{"formula": "alpha-As2Se3", "case": "Br_Se, 4e position, CN = 2 (As), average neighbour distance 2.43 Å", "xc": "DD-RSH-CAM", "remark": "this method missed its lab check on levels", "emission width at 300 K (hole capture at charge 0) [eV]": 0.38}
{"formula": "HfZrO4", "sg": "P-1", "case": "Si on O's site, an ordered alloy, on the 2i site with 1 Hf + 2 Zr + 1 O neighbours at a mean 2.20 Å", "xc": "DD-RSH-CAM", "highest stable charge [e]": 6, "lowest stable charge [e]": -2}
{"formula": "single tungsten adatom on tungsten (110) with indium on a quarter of the top-layer lattice sites", "xc": "r2SCAN+rVV10", "remark": "the added element's arrangement is assumed", "distance to the nearest W atom (at the easiest hop's saddle) [Å]": 2.30, "height above the clean surface's outermost atom (at the easiest hop's saddle) [Å]": 1.47, "Bader charge (at the easiest hop's saddle) [e]": -0.02, "magnitude of its Hirshfeld spin moment (at the easiest hop's saddle) [μB]": 2.28}
{"formula": "gaseous SeOF4", "case": "name: tetrafluorooxoselenium", "xc": "CCSD(T)//ωB97X-D3(BJ)", "remark": "not checked against measurements", "vertical ionization energy [eV]": 13.30, "adiabatic ionization energy [eV]": 12.27, "vertical electron affinity [eV]": 1.34, "anion vertical detachment energy [eV]": 5.12}
{"formula": "isolated slab with 2 metal-atom layers built from bulk ferroelectric Pca21 HfO2 in the (100) orientation", "case": "polar along c, each face carrying 2 × 2 F in place of 2 O per 25 Å²", "xc": "one-shot HSE06 on r2SCAN+rVV10 orbitals and geometries", "remark": "not checked against measurements; rough, as the bare film leaves this phase", "energy change from the bare film (per O replaced by 2 F, taking up HF and giving off H2O, negative if favorable) [eV]": -1.874}
{"formula": "SiO2 (amorphous, Si-CH3 coverage 4.1 nm⁻²)", "case": "C atom (in a molecule with no bond to the surface; bonded to H, O and C) of intact adsorbed benzaldehyde, coverage 0.69 × 10¹⁴ cm⁻²", "xc": "HSE06 ΔSCF on r2SCAN+rVV10 geometries", "remark": "its lab check passed, but had no case like this; one small patch, and a learned potential made the glass; at best metastable, as a reacted form is lower", "core-level C 1s binding energy (from the vacuum level of the adsorbate-free surface, calibrated to one measured line) [eV]": 292.01}
{"formula": "the gas-phase dissociative electron attachment e⁻ + YOF → YF⁻ + O", "xc": "CCSD(T)//ωB97X-D3(BJ)", "remark": "not checked against measurements", "thermochemical threshold energy at 0 K [eV]": 5.78}
{"formula": "amorphous TiO2 with 4.1 OH per nm²", "case": "bis(ethylcyclopentadienyl)ruthenium adsorbed on a full inhibitor layer of butylphosphonic acid (bound by BuPO3H2 + OH* → PC4H10O3* + H2O; 3.4 per nm²), 1.46 nm² cell", "xc": "r2SCAN+rVV10", "remark": "one patch of a glass that a learned potential made", "shortest distance from the molecule's H to an inhibitor's H [Å]": 2.11, "height of the precursor's Ru above the undisturbed layer's top heavy atom [Å]": -0.1, "net Bader charge of the adsorbed molecule [e]": 0.02}
{"formula": "atomic H adsorbed on Ir(111) precovered with 1.2 (EtCp) per nm²", "case": "1.61 nm² cell", "xc": "RPBE//rev-vdW-DF2", "remark": "the same calculation in rev-vdW-DF2 missed its lab check on clean surfaces; the clean surface's cell may differ in width", "change in adsorption energy from the clean surface (positive if weaker) [eV]": 0.16}
{"formula": "Si3Ge:Te (P-4m2, [Te] = 2.5×10²⁰ cm⁻³, 2.08% of Ge sites)", "case": "chemically ordered alloy, periodic neutral impurities, r2SCAN lattice of the undoped host, spin-orbit coupling neglected", "xc": "r2SCAN", "remark": "the same calculation in HSE06 missed its lab check", "optical effective mass along c (undoped host with as many electrons in rigid bands) [m_e]": 0.384, "optical effective mass perpendicular to c (undoped host with as many electrons in rigid bands) [m_e]": 0.462}
{"formula": "oxygen vacancy in amorphous InGaZnO4 (cooling rate 270 K/ps)", "case": "number of atoms: 168, sample index: 1", "xc": "HISS + transition-state theory with r2SCAN prefactors", "remark": "a learned potential made the glass; not checked against measurements; corrected for the glass's own relaxation", "log10 of the defect's diffusivity in cm²/s (at 100 °C, Fermi level at the conduction band minimum, with trapping at charge 0)": -26.6, "log10 of the defect's diffusivity in cm²/s (at 200 °C, Fermi level at the conduction band minimum, with trapping at charge 0)": -21.1, "log10 of the defect's diffusivity in cm²/s (at 300 °C, Fermi level at the conduction band minimum, with trapping at charge 0)": -17.4, "log10 of the defect's diffusivity in cm²/s (at 400 °C, Fermi level at the conduction band minimum, with trapping at charge 0)": -14.8}
{"formula": "4H-SiC", "case": "Co_Si, most stable geometry for each charge state", "xc": "r2SCAN", "remark": "the spin is unsure; not checked against measurements", "lowest principal value of the elastic dipole (positive if it expands the crystal) (charge -1, Fermi level at the valence band top) [eV]": 2.4, "middle principal value of the elastic dipole (positive if it expands the crystal) (charge -1, Fermi level at the valence band top) [eV]": 4.2, "highest principal value of the elastic dipole (positive if it expands the crystal) (charge -1, Fermi level at the valence band top) [eV]": 8.0}
{"formula": "gas-phase ion-pair formation e⁻ + dmae → (CH3)2NCH2CH2⁺ (rearranged) + O⁻ + e⁻", "case": "parent molecule: 2-dimethylaminoethoxyl radical", "xc": "ωB97M-V//ωB97X-D3(BJ)", "remark": "not checked against measurements", "thermochemical threshold energy at 0 K [eV]": 7.24}
{"formula": "one tin atom incorporated on the silicon sublattice in the outermost plane of the silicon-terminated (10-12) face of TaSi2", "xc": "rev-vdW-DF2", "remark": "this method missed its lab check on pure metals", "substitution energy (Sn taken from solid α-Sn, Si returned to solid Si) [eV]": -0.13, "segregation energy (from the like site 4.2 Å deep, negative if this site is favored) [eV]": -1.78}
{"formula": "alpha-Ga2O3", "sg": "R-3c", "case": "Cr_i", "xc": "DD-RSH-CAM", "remark": "a lower state may be missing; less sure for a partly filled d or f shell; the host's gap may be too wide; this method missed its lab check", "transition level above valence band (+4/+3) [eV]": 0.69, "transition level below conduction band (+4/+3) [eV]": 5.21, "transition level above valence band (+3/+2) [eV]": 5.02, "transition level below conduction band (+3/+2) [eV]": 0.89}
{"formula": "cyclo[CCHCHCHCH]* → CHCHCHCHC* on Mo(321)", "xc": "r2SCAN+rVV10//rev-vdW-DF2", "remark": "not checked against measurements", "reaction energy (each species adsorbed separately) [eV]": -0.57}
{"formula": "gas-phase reaction GeH3Ph → GeH3 + Ph", "xc": "a collision-limit estimate on ωB97M(2)//PBE0-D3(BJ)", "remark": "not checked against measurements", "log10 of an upper bound on the high-pressure rate constant in s⁻¹ (200 °C)": -23.0, "log10 of an upper bound on the high-pressure rate constant in s⁻¹ (300 °C)": -15.9, "log10 of an upper bound on the high-pressure rate constant in s⁻¹ (400 °C)": -10.9}
{"formula": "the reaction Ru(CH2CHCHCH2)(PhEt)* → Ru(cyclo[C(CHCH3)CHCHCHCHCH])(CH2CHCHCH2)* + H* on Ru(10-11)", "case": "PhEt: ethylbenzene", "xc": "optB88-vdW//rev-vdW-DF2", "remark": "this method puts whole depositions too far uphill; a bond is so stretched that an adsorbate may be little more than its pieces", "reaction energy (each species adsorbed separately) [eV]": -0.60}
{"formula": "Zn at the coincidence interface of Mo(001) with TiN(001)", "case": "one solute atom per 0.79 nm², matched at 8:9 surface cells, rotated by 45°, TiN strained by -0.7% and -0.7%", "xc": "RPBE", "remark": "the same calculation in r2SCAN missed its lab check; an idealized interface, with no sites tried inside the TiN", "Rice-Wang change in the work of separation per solute atom (negative if embrittling) (solute on the Mo fracture surface) [eV]": -0.07}
{"formula": "surface reaction Al(CH3O)(CH3)_ads → Al(CH3O)_ads + CH3_ads on Al3Ta(110), Al termination", "xc": "r2SCAN+rVV10//rev-vdW-DF2", "remark": "the same calculation in rev-vdW-DF2 missed its lab check", "activation barrier from the adsorbed reactant [eV]": 1.09}
{"formula": "H⁺ release from [CeF(H2O)7]²⁺ yielding [CeF(OH)(H2O)5]⁺ + H2O in water", "xc": "ωB97M-V/SMD//B3LYP-D4 with no outer waters and a literature proton hydration energy", "remark": "this method missed its lab check; the method's mean absolute error on like measurements is 4.1 log units", "pKa at 25 °C": 10.9, "standard Gibbs energy of reaction at 25 °C [kJ/mol]": 62.3}
{"formula": "rutile SnO2", "sg": "P42/mnm", "case": "Ge on Sn's site, neutral", "xc": "r2SCAN", "on-site force constant of Ge (softest direction) [eV/Å²]": 18.0, "on-site force constant of Ge (intermediate direction) [eV/Å²]": 19.2, "on-site force constant of Ge (stiffest direction) [eV/Å²]": 28.0}
{"formula": "a single Ru adatom on Rh(111) with a quarter monolayer of Cl", "xc": "r2SCAN+rVV10", "remark": "not checked against measurements; the adatom is metastable, as it's lower once it enters or rearranges the surface; it may sink or react before it hops; functionals disagree on its spin; the slab's magnetism may be an artefact; the added element's arrangement is assumed", "hopping diffusion barrier in the easiest direction [eV]": 0.446}
{"formula": "diamond-cubic Ge", "sg": "Fd-3m", "case": "Y on Ge's site, net spin 0 μB at charge +1 and 1 μB at charge 0", "xc": "HISS", "remark": "it has rearranged away from the named sites; one charge is never the lowest (negative U); such barriers missed their lab check, and real ones can be far lower", "classical capture barrier from the configuration-coordinate curves (hole capture at charge 0) [eV]": 0.03, "Marcus capture barrier (hole capture at charge 0) [eV]": 0.02}